Computed values

Sn substituting for Ru at the Σ5 (310)[001] symmetric tilt grain boundary in CsCl-type RuAl, 3.55 solute atoms per nm² by PBEsol + Landauer transport (remark: the same calculation in r2SCAN missed its lab check on pure metals' clean boundaries; may not be converged) => additional specific resistance due to the solute 0.13 fΩ m², resistance-area product 2.37 fΩ m², mean reflection coefficient for electrons 75.7 %, Landauer conductance per unit cross-sectional area 0.3190 ×10¹⁵ S/m²
Al at the Σ11 [11̄0] symmetric tilt grain boundary with (113) boundary plane in fcc Cu, substituting for Cu, 1.18 solute atoms per nm² by LAK + Landauer transport (remark: the same calculation in r2SCAN missed its lab check on pure metals' clean boundaries; may not be converged) => additional specific resistance due to the solute 0.018 fΩ m², resistance-area product 0.0850 fΩ m², mean reflection coefficient for electrons 8.78 %, Landauer conductance per unit cross-sectional area 1.033 ×10¹⁵ S/m²
Zn-substituted Σ5 (310)[001] STGB (Ni site) of CsCl-type NiAl, 1.29 solute atoms per nm² by r2SCAN + Landauer transport (remark: this method missed its lab check on pure metals' clean boundaries; may not be converged) => additional specific resistance due to the solute 0.019 fΩ m², resistance-area product 0.594 fΩ m², mean reflection coefficient for electrons 37.3 %, Landauer conductance per unit cross-sectional area 0.6277 ×10¹⁵ S/m²
interstitial B at the Σ11 (113)[1-10] symmetric tilt grain boundary in L12 Al3Sc, 1.81 solute atoms per nm² by r2SCAN + Landauer transport (remark: this method missed its lab check on pure metals' clean boundaries; may not be converged) => additional specific resistance due to the solute -0.24 fΩ m², resistance-area product 1.49 fΩ m², mean reflection coefficient for electrons 46.1 %, Landauer conductance per unit cross-sectional area 0.3087 ×10¹⁵ S/m²
carbon as an interstitial impurity at the asymmetric 35.4° Σ27 boundary (1 4̄ 1)∥(1̄1 4̄ 5) of bcc molybdenum, site ranked 2 of 67 from the most stable by a learned potential, 0.79 solute atoms per nm² by LAK + Landauer transport (remark: the same calculation in r2SCAN missed its lab check on pure metals' clean boundaries; the solute changed the boundary's structure) => additional specific resistance due to the solute 0.070 fΩ m², resistance-area product 1.07 fΩ m², mean reflection coefficient for electrons arriving from the (1 4̄ 1) grain 56.0 %, mean reflection coefficient for electrons arriving from the (1̄1 4̄ 5) grain 55.2 %, Landauer conductance per unit cross-sectional area 0.5217 ×10¹⁵ S/m²
P at the Σ3(112)[11̄0] symmetric tilt GB in fcc Ir, interstitial, 2.76 solute atoms per nm² by PBEsol with spin–orbit coupling + Landauer transport (remark: the same calculation in r2SCAN missed its lab check on pure metals' clean boundaries; may not be converged) => additional specific resistance due to the solute -0.102 fΩ m², resistance-area product 0.499 fΩ m², mean reflection coefficient for electrons 48.7 %, Landauer conductance per unit cross-sectional area 0.9748 ×10¹⁵ S/m²
Si guest atoms at the symmetric (101̄2)[12̄10] tilt boundary of hcp Ru, substituting for Ru, 2.92 solute atoms per nm² by PBEsol + Landauer transport (remark: the same calculation in r2SCAN missed its lab check on pure metals' clean boundaries; may not be converged) => additional specific resistance due to the solute 0.016 fΩ m², resistance-area product 0.560 fΩ m², mean reflection coefficient for electrons 49.2 %, Landauer conductance per unit cross-sectional area 0.8784 ×10¹⁵ S/m²
tungsten impurity at the Σ5 (310)[001] symmetric tilt boundary in fcc rhodium, substituting for Rh, 4.38 solute atoms per nm² by PBEsol + Landauer transport (remark: the same calculation in r2SCAN missed its lab check on pure metals' clean boundaries; may not be converged) => additional specific resistance due to the solute 0.137 fΩ m², resistance-area product 0.681 fΩ m², mean reflection coefficient for electrons 61.5 %, Landauer conductance per unit cross-sectional area 0.9039 ×10¹⁵ S/m²
S at the asymmetric 82° grain boundary (-1 3 -2)/(-1 0 1) in C54 TiSi2, lowest arrangement found, 4.97 solute atoms per nm², with a the shortest axis and c the longest by LAK + Landauer transport (remark: the same calculation in r2SCAN missed its lab check on pure metals' clean boundaries; the solute changed the boundary's structure; a lower structure may exist) => additional specific resistance due to the solute 0.55 fΩ m², resistance-area product 2.53 fΩ m², mean reflection coefficient for electrons arriving from the (1̄ 3 2̄) grain 61.4 %, mean reflection coefficient for electrons arriving from the (1̄ 0 1) grain 62.3 %, Landauer conductance per unit cross-sectional area 0.2446 ×10¹⁵ S/m²
S substituting for Si at the Σ3 (112)[1-10] symmetric tilt grain boundary in fluorite CoSi2, 2.89 solute atoms per nm² by r2SCAN + Landauer transport (remark: this method missed its lab check on pure metals' clean boundaries; the solute changed the boundary's structure; may not be converged) => additional specific resistance due to the solute -0.34 fΩ m², resistance-area product 1.36 fΩ m², mean reflection coefficient for electrons 52.6 %, Landauer conductance per unit cross-sectional area 0.3853 ×10¹⁵ S/m²
interstitial C at the 104° (2 3̄ 5)/(1̄ 0 1̄) asymmetric grain boundary in MnP-type NiSi, site ranked 2 of 147 from the most stable by a learned potential, 0.79 solute atoms per nm² by r2SCAN + Landauer transport (remark: this method missed its lab check on pure metals' clean boundaries; may depend on the cell's size; may not be converged) => additional specific resistance due to the solute 0.54 fΩ m², resistance-area product 2.47 fΩ m², mean reflection coefficient for electrons arriving from the (2 3̄ 5) grain 58.2 %, mean reflection coefficient for electrons arriving from the (1̄ 0 1̄) grain 61.3 %, Landauer conductance per unit cross-sectional area 0.2415 ×10¹⁵ S/m²